crystal & system & functional & Lu partial atomic charge (Hirshfeld) [e] & q_Hirshfeld per I atom [e] \\
\hline
gaseous LuI2⁻ & singlet, anion of: lutetium diiodide & ωB97X-D3(BJ) & -0.12 & -0.44 \\